At the DFT-r2SCAN level, an O atom (neighbours Zn at 1.95 Å (which has 4 O), Zn at 2.11 Å (4 O), In at 2.11 Å (6 O), In at 2.13 Å (5 O); 2.34 Å from the defect) at interstitial H (charge -1; as H on metal; nearest metals Zn at 1.6 Å, Zn at 1.7 Å, Zn at 2.9 Å, Zn at 3.1 Å and In at 3.3 Å) in low-density non-crystalline InGaZnO4 (mass density 5.53 g/cm³) (remark: such values missed their lab check; a learned potential made the glass; usually not the lowest form at this charge; the sign means little, as η is near 1) shows a ¹⁷O C_Q of -1.78 MHz and an electric-field-gradient (EFG) asymmetry η of 0.89.

At the LAK on r²SCAN geometries level, an O atom (of a hydroxyl; neighbours Ga at 1.84 Å (which has 4 O), Ga at 1.89 Å (5 O); H at 1.044 Å; 1.04 Å from the defect) at interstitial H (charge +1; as a hydroxyl; nearest metals Ga at 2.3 Å, Ga at 2.4 Å, Zn at 2.4 Å, Ga at 2.7 Å and Ga at 2.8 Å) in amorphous ternary oxide containing gallium and zinc in a mole ratio of 5 to 1 (remark: such values missed their lab check; a learned potential made the glass) shows a ¹⁷O C_Q of 4.05 MHz and an electric-field-gradient (EFG) asymmetry η of 0.50.